First-principles data

We ran r²SCAN on Cu incorporated on the Si sublattice in MoSi₂ [I4/mmm, #139] and found that its ΔV_rel, 225-site supercell is 1.0 Å³, its shortest defect–Si distance is 2.50 Å and its Bader charge on the Cu point-defect atom is -0.18 e.

When tetrakis(dimethylamido)hafnium adsorbed on a full inhibitor layer of acetic acid (bound by AcOH + OH* → C2H3O2* + H2O; 3.9 per nm²), less one molecule per cell, on amorphous Ta₂O₅ with 4.7 OH/nm² (A = 1.27 nm² per cell) is calculated with r2SCAN+rVV10 (remark: not checked against measurements; one patch of a glass that a learned potential made; the slab has a lower form), the E_ads of the molecule (negative = bound) is -1.53 eV.